Simulation summary

We ran r2SCAN on SnPtSe4 in P-3m1, No. 164 and found that its density of states within about 0.2 eV of the Fermi level is 0.113 states/eV per atom.

We ran PBE+D3(BJ) on RbAgCl2 in P-3m1, No. 164 (remark: doubtful) and found that its hole mass (harmonic mean over directions) is 1.565 m_e.

When MgPbO2I2 in Pmm2, No. 25 is calculated with PBE+D3(BJ), the density is 5.999 g/cm³, the mean distance to the nearest neighbour is 2.429 Å, the lattice constant a is 3.724 Å, the lattice constant b is 4.104 Å, the lattice constant c is 9.369 Å and the mean distance from the Pb site to its 4 nearest neighbours is 2.245 Å.

When MnP-type FeAs in Pnma, No. 62 (-1.6% biaxial strain parallel to (001)) is calculated with PBEsol, the net moment is 0.00 μB per atom.

When InGaSeTe in Cm, No. 8 (-0.75% biaxial strain parallel to (100)) is calculated with PET-OMAD-S+D3(BJ) (machine-learned potential), the volume is 27.3 Å³ per atom.

When GeSi15 in Amm2, No. 38 (-2.4% (010) biaxial strain, out-of-plane dimension fixed) is calculated with PBEsol (remark: doubtful), the energy relative to the unstrained cell is 17.46 meV/atom.

When In3P2As in I-4m2, No. 119 is calculated with PBEsol (remark: doubtful: the gap is so narrow that the bands may be inverted), the hole mass (harmonic mean over directions) is 0.052 m_e.

We ran PET-OMat-S (machine-learned potential) on PbHfO2S in P4/mmm, No. 123 (under an applied pressure of 3 GPa) and found that its lowest optical phonon at the zone centre (negative if imaginary) is -163.5 cm⁻¹.

When SiC in P63/mmc, No. 194 (under an applied pressure of 4 GPa) is calculated with GFN1-xTB (tight binding), the lowest optical phonon at the zone centre (negative if imaginary) is 73.86 cm⁻¹.

We ran PET-OMat-S (machine-learned potential) on TiWGe2 in Pmm2, No. 25 and found that its bulk modulus is 155 GPa.

When ZrW2N3 in P-3m1, No. 164 is calculated with SCAN (remark: doubtful: it includes the strain energy of another functional's geometry), the energy of formation is -0.46 eV per atom.

We ran HSEsol on KRbSn2O3 in R-3m and found that its calculated band gap is 1.88 eV.

We ran MACE-MPA-0 (machine-learned potential) on TaNbN2 in Imm2, No. 44 and found that its shear modulus (Hill average) is 145.1 GPa, its Young's modulus (Hill average) is 380.8 GPa, its Poisson's ratio (Hill average) is 0.312, its longitudinal speed of sound in a polycrystal is 6.811 km/s, its transverse speed of sound in a polycrystal is 3.562 km/s and its elastic Debye temperature is 534.1 K.

When HfTiN2 in P4/mmm (+1.6% uniaxial strain along [110], other dimensions held) is calculated with PBEsol, the lowest optical phonon at the zone centre (negative if imaginary) is 196.5 cm⁻¹.

We ran SevenNet-l3i5 (machine-learned potential) on SrSbP in P4/nmm, No. 129 and found that its elastic constant C44 is 0.99 GPa and its Poisson's ratio (Hill average) is 0.386.

We ran PBE on Mg4Se3Te in P3m1, No. 156 and found that its hole mass (harmonic mean over directions) is 0.512 m_e.